Computed values

According to ωB97M-V//r2SCAN+rVV10, the reaction OH* + APTES → C9H22NO3Si* + H2O (APTES = (3-aminopropyl)triethoxysilane) on methylated amorphous SiO$_{2}$ with 2.8 Si-CH$_{3}$/nm² and 1.4 OH/nm² (model of SiOCH) (in-plane cell area 1.45 nm²) (remark: not checked against measurements; one patch of a glass that a learned potential made; the slab may have a lower form) has a ΔE$_{rxn}$ (separated reactants → adsorbed products) of -0.60 eV, a ΔE$_{r}$ for non-interacting reactants going to non-interacting products of -0.22 eV and an energy of desorption of the volatile product of 0.38 eV.